When AlGeTe3 (Cmc21) is calculated with r2SCAN+rVV10, the avg. Bader vol. (Al) is 8.8 Å3, the avg. Bader vol. (Ge) is 18.5 Å3 and the avg. Bader vol. (Te) is 41.0 Å3.
When AgSrGe2 (P21/m, #11) is calculated with r2SCAN, the avg. Bader vol. (Sr) is 19.7 Å3, the avg. Bader vol. (Ag) is 22.9 Å3 and the avg. Bader vol. (Ge) is 24.9 Å3.
When ScPtCuAu (I-4m2) is calculated with r2SCAN, the avg. Bader vol. (Sc) is 9.7 Å3, the avg. Bader vol. (Pt) is 20.6 Å3, the avg. Bader vol. (Cu) is 12.9 Å3 and the avg. Bader vol. (Au) is 19.9 Å3.
We ran r2SCAN on NaMgGaS3O12 (R3c, #161) and found that its avg. Bader vol. (Na) is 9.2 Å3, its avg. Bader vol. (Mg) is 4.4 Å3, its avg. Bader vol. (Ga) is 6.9 Å3, its avg. Bader vol. (S) is 3.4 Å3 and its avg. Bader vol. (O) is 15.8 Å3.
When Ca4PCl5 (C2/m, #12) is calculated with r2SCAN+rVV10, the avg. Bader vol. (Ca) is 13.6 Å3, the avg. Bader vol. (P) is 36.4 Å3 and the avg. Bader vol. (Cl) is 34.6 Å3.
We ran r2SCAN on RhCaGe2 (Immm, #71) and found that its avg. Bader vol. (Ca) is 13.4 Å3, its avg. Bader vol. (Rh) is 21.6 Å3 and its avg. Bader vol. (Ge) is 21.0 Å3.
When Sr2RbSbCl8 (P2/m, #10) is calculated with r2SCAN+rVV10, the avg. Bader vol. (Rb) is 27.1 Å3, the avg. Bader vol. (Sr) is 19.7 Å3, the avg. Bader vol. (Sb) is 18.7 Å3 and the avg. Bader vol. (Cl) is 35.4 Å3.
We ran r2SCAN on GaZn2Ag8 (C2/m, #12) and found that its avg. Bader vol. (Ag) is 17.4 Å3, its avg. Bader vol. (Zn) is 13.6 Å3 and its avg. Bader vol. (Ga) is 15.5 Å3.
When YPd4Ga2 (P42/mnm) is calculated with r2SCAN, the avg. Bader vol. (Y) is 15.7 Å3, the avg. Bader vol. (Pd) is 18.7 Å3 and the avg. Bader vol. (Ga) is 14.2 Å3.
We ran r2SCAN on Mg2BO3F (Pnma, #62) and found that its avg. Bader vol. (Mg) is 4.6 Å3, its avg. Bader vol. (B) is 1.5 Å3, its avg. Bader vol. (O) is 14.7 Å3 and its avg. Bader vol. (F) is 12.9 Å3.
We ran r2SCAN on Mg3In4 (I4/mmm) and found that its avg. Bader vol. (Mg) is 9.4 Å3 and its avg. Bader vol. (In) is 34.9 Å3.
When AgPdTe3 (P-1) is calculated with r2SCAN+rVV10, the avg. Bader vol. (Ag) is 21.4 Å3, the avg. Bader vol. (Pd) is 18.4 Å3 and the avg. Bader vol. (Te) is 29.9 Å3.
When Au2AgZr (Pmmn, #59) is calculated with r2SCAN, the avg. Bader vol. (Zr) is 13.4 Å3, the avg. Bader vol. (Ag) is 16.9 Å3 and the avg. Bader vol. (Au) is 21.4 Å3.
We ran r2SCAN on Sn2Ni2NbLa (Pmn21, #31) and found that its avg. Bader vol. (La) is 22.3 Å3, its avg. Bader vol. (Nb) is 16.6 Å3, its avg. Bader vol. (Ni) is 17.2 Å3 and its avg. Bader vol. (Sn) is 26.1 Å3.
When VO(AsO4) (Pnma) is calculated with r2SCAN, the avg. Bader vol. (V) is 6.6 Å3, the avg. Bader vol. (As) is 7.6 Å3 and the avg. Bader vol. (O) is 15.3 Å3.
We ran r2SCAN on diaspore (AlO2H) and found that its avg. Bader vol. (Al) is 3.2 Å3, its avg. Bader vol. (O) is 12.5 Å3 and its avg. Bader vol. (H) is 1.3 Å3.
When Sc4AsTe2Se (P2/m) is calculated with r2SCAN, the avg. Bader vol. (Sc) is 11.9 Å3, the avg. Bader vol. (As) is 31.1 Å3, the avg. Bader vol. (Te) is 37.2 Å3 and the avg. Bader vol. (Se) is 30.1 Å3.
When Ag2Co3La8 (P2/m, #10) is calculated with r2SCAN, the avg. Bader vol. (La) is 29.0 Å3, the avg. Bader vol. (Co) is 26.7 Å3 and the avg. Bader vol. (Ag) is 38.5 Å3.
We ran r2SCAN on SnTiHfC (P63mc, #186) and found that its avg. Bader vol. (Hf) is 13.6 Å3, its avg. Bader vol. (Ti) is 10.0 Å3, its avg. Bader vol. (Sn) is 26.8 Å3 and its avg. Bader vol. (C) is 14.1 Å3.
When LaSbO2Se (Cmcm, #63) is calculated with r2SCAN, the avg. Bader vol. (La) is 19.2 Å3, the avg. Bader vol. (Sb) is 17.1 Å3, the avg. Bader vol. (O) is 12.8 Å3 and the avg. Bader vol. (Se) is 30.4 Å3.
We ran r2SCAN on SnZrSb (P4/nmm, #129) and found that its avg. Bader vol. (Zr) is 16.1 Å3, its avg. Bader vol. (Sn) is 25.0 Å3 and its avg. Bader vol. (Sb) is 30.9 Å3.
When Sn3Zr5Se (P63/mcm, #193) is calculated with r2SCAN, the avg. Bader vol. (Zr) is 16.8 Å3, the avg. Bader vol. (Sn) is 29.7 Å3 and the avg. Bader vol. (Se) is 22.0 Å3.
When TaF5 (Pnma, #62) is calculated with r2SCAN+rVV10, the avg. Bader vol. (Ta) is 9.0 Å3 and the avg. Bader vol. (F) is 16.0 Å3.
We ran r2SCAN on CuGeAs2 (I-42d, #122) and found that its avg. Bader vol. (Cu) is 15.5 Å3, its avg. Bader vol. (Ge) is 19.5 Å3 and its avg. Bader vol. (As) is 25.0 Å3.
We ran r2SCAN on ZnMg2Ba2 (C2/c, #15) and found that its avg. Bader vol. (Ba) is 35.8 Å3, its avg. Bader vol. (Mg) is 27.4 Å3 and its avg. Bader vol. (Zn) is 48.7 Å3.
When PuGaO3 (Pnma, #62) is calculated with r2SCAN+U, the avg. Bader vol. (Ga) is 6.6 Å3, the avg. Bader vol. (Pu) is 17.0 Å3 and the avg. Bader vol. (O) is 11.3 Å3.
When ZnPd5Mg6 (Immm, #71) is calculated with r2SCAN, the avg. Bader vol. (Mg) is 5.6 Å3, the avg. Bader vol. (Pd) is 27.0 Å3 and the avg. Bader vol. (Zn) is 22.4 Å3.
We ran r2SCAN+rVV10 on In2O2F6 (Fmmm, #69) and found that its avg. Bader vol. (In) is 11.5 Å3, its avg. Bader vol. (O) is 15.7 Å3 and its avg. Bader vol. (F) is 16.0 Å3.
When YBaGe4N7 (P63mc, #186) is calculated with r2SCAN, the avg. Bader vol. (Ba) is 23.8 Å3, the avg. Bader vol. (Y) is 12.4 Å3, the avg. Bader vol. (Ge) is 9.0 Å3 and the avg. Bader vol. (N) is 14.8 Å3.
We ran r2SCAN on ZnPt2La7 (P4/mbm, #127) and found that its avg. Bader vol. (La) is 29.7 Å3, its avg. Bader vol. (Pt) is 33.1 Å3 and its avg. Bader vol. (Zn) is 32.8 Å3.
We ran r2SCAN on CaYCu4 (Immm) and found that its avg. Bader vol. (Ca) is 13.7 Å3, its avg. Bader vol. (Y) is 16.3 Å3 and its avg. Bader vol. (Cu) is 20.6 Å3.
We ran r2SCAN on HfYAs2 (R-3m, #166) and found that its avg. Bader vol. (Y) is 15.3 Å3, its avg. Bader vol. (Hf) is 14.5 Å3 and its avg. Bader vol. (As) is 28.8 Å3.